Simulation summary

Q: What does r²SCAN give for AlEr$_{2}$Si$_{2}$ (Immm, No. 71) (remark: metallic, and in good metals electrons carry most of the heat)?
A: The bulk over shear modulus is 1.48, the longitudinal sound speed is 5.13 km/s, the transverse sound speed is 3.06 km/s, the mean sound speed is 3.38 km/s, the Debye temperature is 373 K and the minimum lattice thermal conductivity is 0.86 W/(m K).

Q: What does r²SCAN+rVV10 give for TaMn$_{2}$Se$_{6}$ (C2/m, No. 12) (remark: metallic, and in good metals electrons carry most of the heat)?
A: The bulk over shear modulus is 1.63, the longitudinal sound speed is 3.18 km/s, the transverse sound speed is 1.84 km/s, the mean sound speed is 2.05 km/s, the Debye temperature is 218 K and the minimum lattice thermal conductivity is 0.49 W/(m K).

Task: estimate the r²SCAN result for Rh$_{2}$FeHf$_{3}$ (P4/mmm, No. 123) (remark: metallic, and in good metals electrons carry most of the heat).
Answer: bulk over shear modulus 3.12, longitudinal sound speed 4.33 km/s, transverse sound speed 2.05 km/s, mean sound speed 2.31 km/s, Debye temperature 268 K and minimum lattice thermal conductivity 0.72 W/(m K)

Task: estimate the r²SCAN result for Mg$_{2}$CaTeO$_{6}$ (R3, No. 146).
Answer: bulk over shear modulus 1.88, longitudinal sound speed 7.19 km/s, transverse sound speed 4.01 km/s, mean sound speed 4.46 km/s, Debye temperature 586 K and minimum lattice thermal conductivity 1.6 W/(m K)

Task: estimate the r²SCAN+U result for Nb$_{3}$CrSr$_{4}$O$_{12}$ (Im-3m, No. 229) (remark: metallic, and in good metals electrons carry most of the heat).
Answer: bulk over shear modulus 1.90, longitudinal sound speed 7.40 km/s, transverse sound speed 4.12 km/s, mean sound speed 4.58 km/s, Debye temperature 584 K and minimum lattice thermal conductivity 1.6 W/(m K)

Q: What does r²SCAN give for Ni$_{8}$As$_{2}$P (C2/m, No. 12) (remark: metallic, and in good metals electrons carry most of the heat)?
A: The bulk over shear modulus is 3.86, the longitudinal sound speed is 5.48 km/s, the transverse sound speed is 2.40 km/s, the mean sound speed is 2.71 km/s, the Debye temperature is 359 K and the minimum lattice thermal conductivity is 1.1 W/(m K).

Q: What does r²SCAN give for YRhIn5 (P4/mmm) (remark: metallic, and in good metals electrons carry most of the heat)?
A: The bulk over shear modulus is 2.00, the longitudinal sound speed is 4.07 km/s, the transverse sound speed is 2.23 km/s, the mean sound speed is 2.48 km/s, the Debye temperature is 261 K and the minimum lattice thermal conductivity is 0.59 W/(m K).

Task: estimate the r²SCAN result for RhZnY$_{2}$O$_{6}$ (P2$_{1}$/c, No. 14).
Answer: bulk over shear modulus 2.69, longitudinal sound speed 6.55 km/s, transverse sound speed 3.26 km/s, mean sound speed 3.66 km/s, Debye temperature 484 K and minimum lattice thermal conductivity 1.4 W/(m K)